At the r2SCAN+rVV10 level, orthorhombic nickel monogermanide (space group Pnma) (uniaxial strain ε = +2% along [001]) shows an average DOS within approximately ±0.2 eV of the Fermi level of 0.319 states/eV per atom, a strain energy of 1.978 meV atom⁻¹ and a σ (uniaxial, tension positive) of 2.303 GPa. At the PBEsol level, Ta2Nb2VN5 (space group P3m1) shows an average DOS within approximately ±0.2 eV of the Fermi level of 0.109 states/eV per atom, a VRH shear modulus G of 240.8 GPa, a Hill-averaged Young's modulus of 586.6 GPa, an elastic stiffness coefficient c11 of 630.7 GPa, an elastic stiffness coefficient c12 of 211.5 GPa and an elastic stiffness coefficient c13 of 151.4 GPa. At the r2SCAN+SOC level, Ga₂Au₂ScCa (space group P3̄m1) (at a pressure of 4 GPa) shows an average DOS within approximately ±0.2 eV of the Fermi level of 0.367 states/eV per atom. According to r2SCAN+rVV10, InCo₂Y₂ (space group Immm) (using the Y₂Ir₂In cell parameters) has an average DOS within approximately ±0.2 eV of the Fermi level of 0.675 states/eV per atom, an electron spin polarization in an energy window around E_F of -40.80 % and a largest atomic spin magnetic moment of 1.670 Bohr magnetons.